Computed values

Mg2ZnGa9 (P4/mmm); r²SCAN; mean density of states in a window of roughly ±0.4 eV centred on EF 0.330 states/eV per atom
HfNi2Si3 (C2/m, No. 12); r²SCAN; mean density of states in a window of roughly ±0.4 eV centred on EF 0.333 states/eV per atom
AuAlS2(101) (P42/m, No. 84), 8.3 Å thick film; r²SCAN; electron affinity χ 3.70 eV
Ba3SrTaNbO9 (P3m1, No. 156); OFR2; effective mass of electrons 0.97 m₀
Ni6BSi2 (P31m), neutral B-on-Ni antisite (12-fold site), 27-atom cell, from the pure elements; LDA (remark: doubtful: it includes the strain energy of another functional's geometry); E_form 1.58 eV
samarium orthoferrite (Pnma, No. 62); r²SCAN (remark: doubtful: the cells may differ in a second way, such as a distortion that only some of them made, so their differences needn't come from the stated change); magnetic moment 2.00 μB per atom [expt.: saturation moment per atom = 0.0082 μB (orthoferrite, in a saturating field, weak ferromagnetic moment of canted antiferromagnet)]
monazite europium phosphate; r²SCAN; mean density of states in a window of roughly ±0.4 eV centred on EF 0.309 states/eV per atom; spin polarization around the Fermi energy 85.30 %; largest local spin magnetic moment μ_spin 6.063 μ_B
3C-silicon carbide, Cu incorporated on the Si sublattice, 1/27 substitution; r²SCAN+D3(BJ); computed gap between the highest occupied and lowest unoccupied levels 0.000 eV
CaCu2Si(10-10) (R-3m, No. 166), 3.5 Å thick film; r²SCAN; mean density of states in a window of roughly ±0.2 eV centred on EF 0.317 states/eV per atom
La2CuSi(11-20) (R3m, No. 160), 8.4 Å thick film; HSE06; workfunction 2.99 eV
Li2Ta3N5(110) (C2/m, No. 12), 7.7 Å thick film; HSE06 (remark: doubtful: it includes the strain energy of another functional's geometry); surface energy per unit area 1.34 J m⁻²
Sc3Zn7Ga2(100) (C2/m, No. 12), 12.7 Å thick film; LDA; mean density of states in a window of roughly ±0.2 eV centred on EF 0.728 states/eV per atom